Simulation summary

compound; space group; case; method; remark; result
monoclinic O₂Zr; P2₁/c, No. 14; Mg–Sc defect pair (Mg_Zr–Sc_Zr); PBE0; the host may rearrange around Mg_Zr–Sc_Zr(0); E(0/-1) - E_VBM 1.59 eV
S₅Y₂Zr; Pnma, No. 62; (110)-oriented surface, top layer S, then 2 S, from the bulk band edges; r²SCAN; -; E_vac − E_VBM 5.81 eV
Al₂Fe₈Si; C2/m, No. 12; (010)-oriented surface, top layer Al2Fe8Si, then Al2Fe8Si; r²SCAN; -; mean tensile surface stress (τ11 + τ22)/2 1.8 N/m
BeHgS₂; I4̄2d, No. 122; Al on the Be site (Al_Be); r2SCAN with HSE06 band edges; -; "E(+1/0) - E_VBM 2.48 eV; E_CBM - E(+1/0) 0.02 eV"
RuSb; Pnma, No. 62; (100)-oriented surface, top layer 2 Ru, then Sb and, on the other side, top layer Sb, then Sb; r²SCAN; -; "averaged surface energy E_surf 1.89 J m-2; tensile surface stress averaged over both faces and all in-plane directions 1.0 N/m"
OSi₂Sr₆; P2₁/c, No. 14; (001)-oriented surface, top layer a half layer of O, then 2 Sr, from the bulk band edges; HSE06; -; E_vac − E_VBM 2.65 eV
AgHfS₄Y; Imma, No. 74; (011)-oriented surface, top layer a half layer of Y, then Ag; r²SCAN; -; out-of-plane displacement of outer yttrium atoms (positive away from the slab centre) -0.35 Å
GeO₆Se₂; P2₁/c, No. 14; Cl on the O site (Cl_O), at (0.29, 0.71, 0.59) on a 4e lattice site; r2SCAN with HSE06 band edges; -; "number of unpaired electrons in the +1 charge state 0.00; number of unpaired electrons in the 0 charge state 1; number of unpaired electrons in the -1 charge state 0.00"
chalcopyrite AgGaS2; I-42d; (101) surface, ending in Ag over S, from the bulk band edges; HSE06; -; E_vac − E_VBM 6.19 eV
CuAl(Te₁₋ₓSₓ)₂ (x = 0.625); I4̄2d, No. 122; random alloy; HSE06; -; computed band gap 2.21 eV
fergusonite NbO₄Y; -; O monovacancy (V_O), 8f site at (0.25, 0.47, 0.2), most favorable growth conditions for the defect; r2SCAN with HSE06 band edges; -; formation energy (EF = Eg/2) -0.24 eV
Fe₄PtW; F4̄3m, No. 216; (110)-oriented surface, top layer a half layer of Fe, then WFe₂Pt; r²SCAN; -; "Fe magnetic moment (topmost sites, within atomic spheres) 3.09 μ_B; W magnetic moment (topmost sites, within atomic spheres) 0.87 μ_B"
Au₂CaGe₂; I4/mmm, No. 139; (101)-oriented surface, top layer a half layer of Ca, then Au; r²SCAN; -; mean tensile surface stress (τ11 + τ22)/2 1.3 N/m
Pb2ZrTiO6; R3m; H on O's site, site 9b at 0.17 0.83 0.29; DD-RSH-CAM; -; "E(+1/0) - E_VBM 2.82 eV; E_CBM - E(+1/0) 1.53 eV"
wurtzite GaN; P63mc; F on N's site next to F on N's site; r²SCAN; -; lowest obtained energy ΔE_min at 4.5 Å defect spacing and charge +4, measured from the closest-pair configuration -0.56 eV
Mg₃Se₄Zn; P4̄3m, No. 215; native Mg interstitial (Mgᵢ); r2SCAN+rVV10 with HSE06 band edges; -; "number of unpaired electrons in the +2 charge state 0.00; number of unpaired electrons in the +1 charge state 1; number of unpaired electrons in the 0 charge state 0.00"
delta′-O₃SiSr; -; native O interstitial (Oᵢ), in the growth regime where the defect forms most readily; r2SCAN with HSE06 band edges; further charges may be stable; "formation energy (charge 0, Fermi level at VBM) 2.54 eV; formation energy (charge -1, Fermi level at VBM) 5.30 eV; formation energy (charge -2, Fermi level at VBM) 8.45 eV"
monoclinic HfO₂; -; Ca–In defect pair (Ca_Hf–In_Hf); r²SCAN; -; metastable E(-2/-3) - E_VBM 0.53 eV
Ga₁₂PtTb₄; Im3̄m, No. 229; (100)-oriented surface, top layer a half layer of Ga, then Tb₄Ga₂; r²SCAN; -; work function φ 3.30 eV
Co₁₆Nb₆Si₇ G phase; -; (100)-oriented surface, top layer 4 Si, then Nb and, on the other side, top layer Nb, then 4 Co; r²SCAN; -; "averaged surface energy E_surf 3.02 J m-2; tensile surface stress averaged over both faces and all in-plane directions 1.9 N/m"
BLaPt₂; P6₂22, No. 180; (0001)-oriented surface, top layer a half layer of B, then LaPt₂; r²SCAN; -; surface energy σ 1.33 J m-2
Ca3CoIrO6; R-3c; (01-12) surface, ending in O over CaCo, from the bulk band edges; r²SCAN; -; E_vac − E_VBM 4.31 eV
HgSnYb; P6₃mc, No. 186; (101̄0)-oriented surface, top layer HgSn, then 2 Yb; r²SCAN; -; mean tensile surface stress (τ11 + τ22)/2 1.9 N/m
bixbyite In2O3; Ia-3; Mo on In's site next to Zr on In's site; r²SCAN; -; "E(+4/+3) - E_VBM 0.77 eV; E(+3/+2) - E_VBM 1.38 eV"
CuDyGe; P6₃mc, No. 186; (101̄0)-oriented surface, top layer CuGe, then 2 Dy; r²SCAN; -; work function φ 4.37 eV
MnP-type NiSi; -; (001)-oriented surface, top layer Si, then Ni; r²SCAN; -; surface energy σ 1.91 J m-2
Hf5Al3N; P63/mcm; (0001) surface, ending in N (out of Hf2N) over Hf3Al3; r²SCAN; -; work function φ 4.52 eV
Mg₂Se₄Si; Pnma, No. 62; antisite Si on the Mg sublattice (Si_Mg), 4a (0, 0, 0); r2SCAN with HSE06 band edges; -; "zero-phonon transition energy for electron capture by the q = +1 defect 1.76 eV; lattice reorganization energy λ (e⁻ capture, initial q = +1) 0.48 eV; average phonon energy for electron capture in charge state +1 26 meV; lower limit of the Huang-Rhys parameter for electron capture at q = +1 18.9; configuration-coordinate crossing-point barrier for electron capture by the +1 charge state 0.85 eV; photoluminescence peak energy for radiative recombination of a conduction-band electron with the defect in charge state +1 1.28 eV"
MgSe₄Y₂ spinel; -; Al on the Mg site (Al_Mg); HSE06; -; "E(+1/0) - E_VBM 2.13 eV; E_CBM - E(+1/0) 0.04 eV"
wurtz-stannite Cu₂S₄SiZn; -; (110)-oriented surface, top layer ZnS, then CuS; r²SCAN; -; surface energy σ 0.34 J m-2
MoO₅Zr; C2/c, No. 15; (100)-oriented surface, top layer O, then O and ZrMoO; r²SCAN; -; mean tensile surface stress (τ11 + τ22)/2 1.5 N/m
S₃Sr₂Zn; Pnma, No. 62; antisite Zn on the Sr sublattice (Zn_Sr), 4c site (0.24, 0.25, 0.96), most favorable growth conditions for this defect; r2SCAN with HSE06 band edges; further charges may be stable; "formation energy (charge +2, Fermi level at VBM) 0.52 eV; formation energy (charge 0, Fermi level at VBM) 1.35 eV; formation energy (charge -1, Fermi level at VBM) 4.14 eV; formation energy (charge -2, Fermi level at VBM) 7.38 eV"